Simulation summary

According to rev-vdW-DF2//r²SCAN+rVV10, the reaction NH2(surface) + 1/2 Cl2(g) → Cl(surface) + 1/2 N2(g) + H2(g) on a-Si3N4 with mixed NH2/NH termination (restructured, 3.4 NH2 groups/nm² exchanged for Cl) (1.16 nm² slab cell) (remark: not checked against measurements; a rebuilt layer, which a real surface needn't reach; its edge-sharing tetrahedra may be unusually reactive; one patch of a glass that a learned potential made) has a ΔEr averaged over coverage from 0 to this value of -0.40 eV.
At the binary-encounter-Bethe (BEB) theory on Hartree-Fock orbitals with an ωB97M-V threshold level, gaseous PbH4 (name: lead tetrahydride) (remark: not checked against measurements; too low, as an outer core shell is left out) shows an electron-impact total ionization cross section (TICS) at 12 eV of 0.434 Å², an electron-impact total ionization cross section (TICS) at 15 eV of 1.86 Å², an electron-impact total ionization cross section (TICS) at 20 eV of 3.61 Å², an electron-impact total ionization cross section (TICS) at 30 eV of 5.61 Å², an electron-impact total ionization cross section (TICS) at 50 eV of 6.53 Å² and an electron-impact total ionization cross section (TICS) at 70 eV of 6.34 Å².
According to rev-vdW-DF2, RuCp2 adsorbed on Ru(0001) precovered with 10.1 H per nm² (slab cell with a surface area of 1.59 nm²) (remark: this method missed its lab check on clean surfaces; the search may have missed a lower arrangement of the layer) has a ΔE_ads (negative for stable adsorption) of -0.87 eV and a ΔE_ads relative to the clean surface (positive = weaker adsorption) of 0.27 eV.
According to RPBE, a regular Si-O bond near the interface of SiO2 on the polar faces of GaN (1.3 Å into the amorphous SiO2 from interface 1, the Ga face, (0001), of GaN against SiO2, total charge 0, reaction: Si-O + H2O → Si-OH + H-O) (remark: one path at one site in one model; an end point may not be fully relaxed; not checked against measurements) has an energy change from the isolated neutral site and gaseous H2O to the initial state of -0.72 eV.
According to scalar-relativistic Hartree-Fock, the silicon–indium neutral-atom pair in isolation (pair energy minus the sum of the isolated-atom energies, lowest state found) (remark: not checked against measurements) has a pair interaction energy at an interatomic distance of 0.6 Å of 750.6 eV, a pair interaction energy at an interatomic distance of 0.7 Å of 466.1 eV, a pair interaction energy at an interatomic distance of 0.8 Å of 289.2 eV, a pair interaction energy at an interatomic distance of 0.9 Å of 177.7 eV, a pair interaction energy at an interatomic distance of 1 Å of 111.7 eV and a pair interaction energy at an interatomic distance of 1.1 Å of 72.36 eV.
At the harmonic transition-state theory on rev-vdW-DF2 level, SiHCl(ads) → SiH(ads) + Cl(ads) on the W(110) surface (remark: this method missed its lab check on barriers) shows a log10 of the rate constant of the forward reaction in s⁻¹ at 200 °C of 7.4, a log10 of the rate constant of the forward reaction in s⁻¹ at 300 °C of 8.2, a log10 of the rate constant of the forward reaction in s⁻¹ at 400 °C of 8.8 and a log10 of the site-normalized backward rate constant in s⁻¹ at unit coverages, 300 °C of 1.5.
According to PBE0-D3(BJ)/SMD//B3LYP-D4, the Si-O hydrolysis step in acidic wet etching of low-k OSG (modeled by the Si(CH3)2(OH)-OSiH3 cluster) with aqueous H3O⁺ (microsolvated by 3 extra waters, 1 mol/L etchant, associative route) (remark: this method missed its lab check; probably too high, as the hydronium must stay beside the bond) has a G_rel of the reactant complex (RC) at 25 °C, with the infinitely separated reactants set to zero of 26.0 kJ/mol, a relative Gibbs energy of TS1 (Si-O bond forming and H transfer, 25 °C, separated reactants taken as zero) of 103.3 kJ/mol, a ΔG(separated reactants → intermediate adduct) at 25 °C of 95.4 kJ/mol, a G_rel of transition state 2 (H transfer and Si–O bond rupture, 25 °C, zero at the isolated reactants) of 102.4 kJ/mol and a ΔG of the product complex vs. separated reactants (25 °C) of 41.5 kJ/mol.
At the r²SCAN+rVV10 level, a slab model of the cubic HfO2 (110) surface (Fm-3m, free-standing, 3 cation layers) (clean slab with symmetry constraints) (remark: not checked against measurements; keeps its phase only while its symmetry is held) shows a surface energy per unit area (mean of both faces) of 2.20 J/m2, a ΔE vs. bulk monoclinic (P21/c) of 1849.5 meV per cation, an E − E_min (E_min: lowest energy found for this film) of 347 meV per cation and a size of the vacuum-level shift from one face to the other of 0.00 eV.